First-principles data

r2SCAN+rVV10 gives methoxo(methyl)bis(methylcyclopentadienyl)hafnium adsorbed on a full inhibitor layer of bis(dimethylamino)dimethylsilane (bound by SiMe2(NMe2)2 + H* → SiC4H12N* + C2H7N; 1.7 per nm²) on OH-terminated amorphous HfO2 (6.7 OH nm⁻²) (1.19 nm² surface unit cell) (remark: one patch of a glass that a learned potential made) a shortest distance from the molecule's H to an inhibitor's H of 1.97 Å, a height of the precursor's Hf above the undisturbed layer's top heavy atom of 0.8 Å and a net Bader charge of the adsorbed molecule of 0.00 e.
r2SCAN+rVV10 gives (2,4-dimethylpentadienyl)(ethylcyclopentadienyl)ruthenium adsorbed on a full inhibitor layer of acetylacetone (enol) (bound by Hacac → C5H7O2* + ½ H2; 3.4 per nm²) on bare TiN(100) (1.78 nm² cell) (remark: its electronic state is in doubt) a shortest distance from the molecule's H to an inhibitor's H of 2.18 Å, a height of the precursor's Ru above the undisturbed layer's top heavy atom of 3.4 Å and a net Bader charge of the adsorbed molecule of 0.00 e.
r2SCAN+rVV10 gives bis(ethylbenzene)molybdenum adsorbed on a full inhibitor layer of pyridine (bound by pyridine → C5H4N* + ½ H2; 4.6 per nm²), less one molecule per cell, on clean Mo(110) (1.54 nm² surface unit cell) a shortest distance from the molecule's H to an inhibitor's H of 2.21 Å, a height of the precursor's Mo above the undisturbed layer's top heavy atom of 3.9 Å and a net Bader charge of the adsorbed molecule of 0.00 e.
r2SCAN+rVV10 predicts that dicarbonyl(cyclopentadienyl)(ethyl)ruthenium adsorbed on a full inhibitor layer of acetic acid (bound by AcOH → C2H3O2* + ½ H2; 7.6 per nm²), less one molecule per cell, on clean Ru(0001) (1.57 nm² surface unit cell) has a shortest distance from the molecule's H to an inhibitor's H of 2.31 Å, a height of the precursor's Ru above the undisturbed layer's top heavy atom of 3.7 Å and a net Bader charge of the adsorbed molecule of 0.00 e.
r2SCAN+rVV10 predicts that bis(2,4-dimethylpentadienyl)ruthenium adsorbed on a full inhibitor layer of (dimethylamino)trimethylsilane (bound by SiMe3(NMe2) + H* → SiC3H9* + C2H7N; 2.8 per nm²) on OH-terminated amorphous SiO2 (4.1 OH nm⁻²) (1.45 nm² surface unit cell) (remark: one patch of a glass that a learned potential made; the slab has a lower form) has a shortest distance from the molecule's H to an inhibitor's H of 2.30 Å, a height of the precursor's Ru above the undisturbed layer's top heavy atom of 2.9 Å and a net Bader charge of the adsorbed molecule of 0.00 e.
r2SCAN+rVV10 gives tetrakis(dimethylamido)hafnium adsorbed on a full inhibitor layer of 2,2,6,6-tetramethyl-3,5-heptanedione (enol) (bound by Hthd + NH2* → C11H19O2* + NH3; 1.7 per nm²) on a-Si3N4 with an areal density of 4.3 per nm² for NH2 and 4.3 per nm² for NH (1.16 nm² surface unit cell) (remark: one patch of a glass that a learned potential made; the slab has a lower form) a shortest distance from the molecule's H to an inhibitor's H of 2.27 Å, a height of the precursor's Hf above the undisturbed layer's top heavy atom of 2.6 Å and a net Bader charge of the adsorbed molecule of 0.01 e.
r2SCAN+rVV10 gives (cyclopentadienyl)tris(dimethylamido)hafnium adsorbed on a full inhibitor layer of benzenethiol (bound by PhSH → C6H5S* + ½ H2; 5.4 per nm²), less one molecule per cell, on clean Cu(111) (1.48 nm² surface unit cell) a shortest distance from the molecule's H to an inhibitor's H of 2.15 Å, a height of the precursor's Hf above the undisturbed layer's top heavy atom of 3.9 Å and a net Bader charge of the adsorbed molecule of 0.01 e.
r2SCAN+rVV10 predicts that bis(ethylcyclopentadienyl)ruthenium adsorbed on a full inhibitor layer of butanal (bound by butanal → C4H7O* + ½ H2; 4.0 per nm²) on bare W(110) (1.48 nm² cell) has a shortest distance from the molecule's H to an inhibitor's H of 2.00 Å, a height of the precursor's Ru above the undisturbed layer's top heavy atom of 2.8 Å and a net Bader charge of the adsorbed molecule of 0.01 e.
r2SCAN+rVV10 gives tricarbonyl(trimethylenemethane)ruthenium adsorbed on a full inhibitor layer of butylphosphonic acid (bound by BuPO3H2 + OH* → PC4H10O3* + H2O; 5.4 per nm²) on OH-terminated amorphous Al2O3 (7.2 OH nm⁻²) (1.11 nm² surface unit cell) (remark: one patch of a glass that a learned potential made; the reference layer relaxed to a lower form; the slab has a lower form) a shortest distance from the molecule's H to an inhibitor's H of 2.22 Å, a height of the precursor's Ru above the undisturbed layer's top heavy atom of 0.7 Å and a net Bader charge of the adsorbed molecule of -0.01 e.
r2SCAN+rVV10 predicts that tetrakis(dimethylamido)hafnium adsorbed on a full inhibitor layer of butanethiol (bound by BuSH → C4H9S* + ½ H2; 5.4 per nm²) on clean Pt(111) (1.67 nm² surface unit cell) has a shortest distance from the molecule's H to an inhibitor's H of 2.32 Å, a height of the precursor's Hf above the undisturbed layer's top heavy atom of 3.3 Å and a net Bader charge of the adsorbed molecule of 0.01 e.